Computed values

With r2SCAN+D3(BJ)-ATM, we obtain for a neutral Y-site vacancy (VY) in Ca2 Cu2 Y1 [P4/mbm] (calculated in a cell of 30 atoms) a near-Fermi-level density of states (DOS, window half-width ≈ 0.4 eV) of 0.694 states/eV per atom.
Calculations on substitutional Zn on the Cu site (ZnCu) (site 1 of 3) in Cu5 In1 [Cmmm] (substitution level 1/30) with r²SCAN yield a near-Fermi-level density of states (DOS, window half-width ≈ 0.4 eV) of 0.293 states/eV per atom.
Calculations on a neutral Au-on-Y antisite in Mg3Y3Au2Ga [P-62m] (27-atom cell) with HSE06 yield a near-Fermi-level density of states (DOS, window half-width ≈ 0.4 eV) of 0.507 states/eV per atom.
Calculations on Co5 Ir2 Rh3 [P3m1] with LDA (VWN) yield a near-Fermi-level density of states (DOS, window half-width ≈ 0.4 eV) of 1.245 states/eV per atom, a spin polarization near the Fermi level of -6.54 % and a maximum local spin moment of 1.724 μ_B.
Calculations on a neutral Ba vacancy (site 1 of 2) in 6H-BaFeO3 [P63/mmc] (30-atom cell) with PBEsol yield a near-Fermi-level density of states (DOS, window half-width ≈ 0.4 eV) of 0.341 states/eV per atom, a spin polarization near the Fermi level of -7.13 %, a total spin moment per cell of 21.52 μ_B and a maximum local spin moment of 3.399 μ_B.
Calculations on C1 Si2 Sn1 [P2/m] with r²SCAN yield a near-Fermi-level density of states (DOS, window half-width ≈ 0.4 eV) of 0.064 states/eV per atom.
With r2SCAN+rVV10, we obtain for a neutral Nb-site vacancy (v_Nb) in C1 Nb1 Sn1 V1 [P-6m2] (calculated in a cell of 32 atoms) a near-Fermi-level density of states (DOS, window half-width ≈ 0.4 eV) of 0.642 states/eV per atom.
With vdW-DF2, we obtain for substitutional Ni on the Zn site (NiZn) (site 3 of 3) in La2 Mg1 Si3 Zn4 [P-4m2] (with 12.5% nickel) (remark: doubtful) a near-Fermi-level density of states (DOS, window half-width ≈ 0.4 eV) of 0.289 states/eV per atom.
Calculations on Ga3 Sc4 Si1 [Pmm2] with LDA yield a near-Fermi-level density of states (DOS, window half-width ≈ 0.4 eV) of 0.753 states/eV per atom.
With SG4, we obtain for neutral interstitial N (Nᵢ) in Hf3 N2 Zr1 [P-3m1] (calculated in a cell of 36 atoms) a near-Fermi-level density of states (DOS, window half-width ≈ 0.4 eV) of 0.570 states/eV per atom.
With r²SCAN, we obtain for Cr3 Fe2 Ir4 [Immm] (remark: not the ground state; doubtful) a near-Fermi-level density of states (DOS, window half-width ≈ 0.4 eV) of 0.710 states/eV per atom, a spin polarization near the Fermi level of 24.44 %, a Voigt–Reuss–Hill shear modulus of 130.9 GPa, a modulus of elasticity (Hill average) of 328.6 GPa, a maximum local spin moment of 3.045 μ_B and a Poisson's ratio (Hill) of 0.255.
With HISS, we obtain for Ag substituting for Ti (8-fold site) in Ti5Si3 [P63/mcm] (1 in 30) a near-Fermi-level density of states (DOS, window half-width ≈ 0.4 eV) of 0.400 states/eV per atom.
Calculations on Ga substituting for Si (site 5 of 6) in Ti3VSi8 [C2] (1 in 24) with r²SCAN yield a near-Fermi-level density of states (DOS, window half-width ≈ 0.4 eV) of 0.318 states/eV per atom.
Calculations on a neutral Ge-site vacancy (VGe) (site 4 of 7) in C1 Ge7 Si4 [Cm] (calculated in a cell of 36 atoms) with r2SCAN+SOC yield a near-Fermi-level density of states (DOS, window half-width ≈ 0.4 eV) of 0.143 states/eV per atom.
With r²SCAN, we obtain for neutral Ga on the Pt site (GaPt) in Ga3 Pt1 Zr2 [P6₃/mmc] (calculated in a cell of 36 atoms) a near-Fermi-level density of states (DOS, window half-width ≈ 0.4 eV) of 0.654 states/eV per atom.
Calculations on substitutional Bi on the Ca site (BiCa) in infinite-layer CaCuO₂ (substitution level 1/8) with r²SCAN yield a near-Fermi-level density of states (DOS, window half-width ≈ 0.4 eV) of 0.162 states/eV per atom.